DFT results

r²SCAN-D4/SMD//B3LYP-D4 predicts that the aqueous Si(OH)2F-OSiH3 + HF + H3O⁺ reaction (Si–O cleavage, SiO2 cluster model) (3 additional explicit water molecules, 1 M preassociated etchant, associative pathway) (remark: this method missed its lab check) has a G(reactant complex) − G(separated reactants) at 25 °C of 22.4 kJ mol⁻¹, a Gibbs free energy difference ΔG at 25 °C of transition state 1 (Si-F formation accompanied by H transfer) with respect to the sum of the isolated reactants of 53.2 kJ mol⁻¹, a Gibbs free energy of the first intermediate (adduct) relative to the separated reactants at 25 °C of 27.6 kJ mol⁻¹, a free energy of intermediate 2 (an adduct) with respect to the isolated reactants at 25 °C of 33.2 kJ mol⁻¹, a free energy of the third transition state (Si-O bond breaking) with respect to the isolated reactants at 25 °C of 41.5 kJ mol⁻¹ and a free energy of the product complex with respect to the isolated reactants at 25 °C of 16.4 kJ mol⁻¹.

r²SCAN+rVV10 gives the reaction ZnCl2(py)* + pyridine(g) → ZnCl2(py)2* (py = pyridine) at a top Zn atom (originally bonded to 3 O) on pristine wurtzite ZnO(10-10) (surface area of 1.34 nm² per cell) (remark: not checked against measurements; a state may be metastable) a ΔE of ligand uptake of -1.01 eV.

HSE predicts that Mg on Hf's site in monoclinic HfO2 (P21/c) (in its lowest form at each charge) (remark: not checked against measurements) has a lowest eigenvalue of the elastic dipole tensor in charge state 0 (positive for lattice expansion) of -5.9 eV, an intermediate eigenvalue of the elastic dipole tensor in charge state 0 (positive for lattice expansion) of -2.2 eV and a maximum eigenvalue of the elastic dipole tensor P_ij for q = 0 (positive = expansive) of 5.3 eV.

r²SCAN predicts that an O atom (bonded to 2 In and 1 Zn; to 3 In and 1 Zn without the defect; 2.56 Å from the defect) at interstitial H (charge -1; as H on metal; nearest metals In at 1.8 Å, In at 2.5 Å, In at 2.9 Å, Zn at 3.3 Å and Zn at 3.5 Å) in non-crystalline In–Ga–Zn oxide with [In]:[Ga]:[Zn] = 4:1:1 (remark: not checked against measurements; a learned potential made the glass; usually not the lowest form at this charge; includes a lasting rearrangement of the glass; without the cell's charged background, about 0.2 eV higher per unit of positive charge; with the core hole its sign may differ) has a ΔE_B(O 1s, initial state) with respect to the pristine-film O average of -0.28 eV and an initial-state O 1s core-level binding energy shift relative to the same atom in the defect-free structure of -0.70 eV.

r²SCAN+rVV10 predicts that wurtzite AlN with Y on 50% of the cation sites (stress-free, one quasi-random Al24Y24N48 cell) has a mass density ρ of 4.351 g/cm^3, an effective polar phonon frequency perpendicular to the c axis of 485 1/cm and an effective polar phonon frequency (∥ c) of 382 1/cm.

RPBE at r²SCAN's lattice predicts that the carbon–gallium complex (CO–GaSi) in α-quartz silicon(IV) oxide (P3221, #154) (defect charge -1, C1 point symmetry) has a C-Si bond distance at the defect site of 1.781 Å.

HSE gives interstitial H near the interface of HfO2/SiO2 on Si(001) (0.2 Å into the Si from interface 1, the upper (001) face of Si against SiO2, bonded to 2 Si at charge +1, bonded to 1 Si at charge -1) (remark: one site in one model) a total spin magnetization in charge state 0 of 1 μB, a minimum bond length at the H atom (H–Si bond), charge state 0 of 1.486 Å, an IAO-based partial atomic charge on H at total charge 0 of -0.15 e and a highest Hirshfeld atomic spin density, on Si, q = 0 of 0.46 μB.

r²SCAN+rVV10 predicts that the reaction C2H2(g) → C2H2* (addition to dangling bonds; one C atom bonds to each site) at neighbouring atoms of two dimers in one row (bare Si and bare Si) on clean Si(001)-(2×1) (A = 2.36 nm² per surface cell) (remark: this method missed its lab check on barriers; a barrierless path may exist; a higher saddle may lie on the way; a state with two lone dangling bonds may have a lower, spin-polarized form; other bonds change too; the saddle may be that of another motion) has a forward barrier from the beginning of the reaction path of 0.67 eV, a ΔE‡ measured from the infinitely separated reactants of -0.59 eV and a barrier for the reverse reaction of 2.38 eV.

r²SCAN+rVV10 gives NH3 adsorbed on clean (0001) surface of ruthenium (A = 1.01 nm² per cell) a closest N···Ru contact, N of the molecule to Ru of the surface of 2.20 Å and a Bader charge of the adsorbate of 0.13 e.

HSE gives manganese incorporated on the gallium sublattice (MnGa) in monoclinic gallium sesquioxide (gallium site having 6 oxygen neighbours, mean distance 2.00 Å, excess of spin-up over spin-down worth 4 μB at charge 0 and 5 μB at charge -1) (remark: such values missed their lab check) a lattice relaxation energy in charge state 0, starting from the relaxed structure of charge state -1 of 1.40 eV, a Huang–Rhys factor in charge state 0, starting from the geometry of charge state -1 of 27, an effective mode energy in charge state 0, one-dimensional 0/-1 configuration coordinate of 47 meV, a lattice relaxation energy in charge state -1, starting from the relaxed structure of charge state 0 of 1.44 eV, a Huang–Rhys factor in charge state -1, starting from the geometry of charge state 0 of 32 and an effective mode energy in charge state -1, one-dimensional 0/-1 configuration coordinate of 41 meV.

rev-vdW-DF2 gives the reaction CCHCHCCCHO* → CCHCHCCCO* + H* on Rh(211) a length of the breaking C-H bond in the transition state of 1.53 Å, an absolute value of the transition-state imaginary frequency, frozen slab of 721 1/cm, a total net Bader charge of the adsorbed species in the TS geometry of -1.01 e and a zero-point vibrational energy correction to the forward reaction barrier of -0.15 eV.

optB88-vdW//rev-vdW-DF2 predicts that the reaction CH3CH2CH3* → CH3CHCH3* + H* on Si-terminated C49-TiSi2(021) (axes a < c < b) (remark: the same calculation in rev-vdW-DF2 missed its lab check) has a transition-state energy relative to the adsorbed reactant of 1.49 eV and a transition-state energy referenced to the vapour-phase reactant of 1.14 eV.